Cu2TlAlSe3S (space group P1) | SevenNet-l3i5 (machine-learned potential) | incompressibility: 60 GPa
ordered Sn0.4375Ge0.5625 (space group P3m1) | PET-OMAD-S (machine-learned potential) | incompressibility: 50 GPa
Al3NPAs (space group Imm2) | PET-MAD-S 1.6 (machine-learned potential) | incompressibility: 101 GPa
ScTiPtGa (space group P4mm) | MACE-MPA-0 (machine-learned potential) | incompressibility: 109 GPa
Rb3YCl6 (space group R-3) | HSE | incompressibility: 14 GPa
ZrPd6Pt2 (space group Immm) | GGA-PBEsol | incompressibility: 216 GPa
PoAl2S4 (space group I4/m) | GGA-PBEsol | incompressibility: 22 GPa
BaSe3 (space group Cmcm) | GGA-PBEsol | incompressibility: 21 GPa